First-principles data

AlB2-type yttrium disilicide, +1.6% uniaxial strain along [0001] by optB88-vdW (remark: doubtful) -> E(ε) − E(0) 1.712 meV atom⁻¹
CsLiGeF6 in P312, +3% biaxial strain in the (0001) plane, other dimensions held by BEEF-vdW -> E(ε) − E(0) 4.143 meV atom⁻¹, average in-plane normal stress (+ tensile, − compressive) 1.578 GPa
monoclinic Li2Zn2AsP in Cm, monoclinic, +2.4% uniaxial strain along [100] by r2SCAN meta-GGA -> E(ε) − E(0) 2.950 meV atom⁻¹, σ (uniaxial, tension positive) 2.463 GPa
rhombohedral Y2CBr2 in R-3m, rhombohedral, +3.6% shear strain between [11-20] and [0001] by r2SCAN+D3(BJ) -> E(ε) − E(0) 0.897 meV atom⁻¹, τ_shear 0.331 GPa
monoclinic magnesium sesquicarbide (Mg2C3) in C2/m, monoclinic, +2.4% uniaxial strain along [001] by r2SCAN+D4 -> E(ε) − E(0) 1.564 meV atom⁻¹, σ (uniaxial, tension positive) 1.970 GPa
monoclinic copper germanium sulfide in Cc, monoclinic, -1.5% biaxial strain in the (001) plane by DFT (PBEsol) -> E(ε) − E(0) 4.398 meV atom⁻¹, average in-plane normal stress (+ tensile, − compressive) -2.658 GPa
zinc-blende HgSe in F-43m, -0.5% uniaxial strain along [111] by r2SCAN meta-GGA -> E(ε) − E(0) 0.119 meV atom⁻¹, σ (uniaxial, tension positive) -0.266 GPa
cubic AgSn2 intermetallic in Fm-3m, cubic, +1.6% biaxial strain in the (111) plane by r2SCAN+SOC (remark: doubtful) -> E(ε) − E(0) -0.920 meV atom⁻¹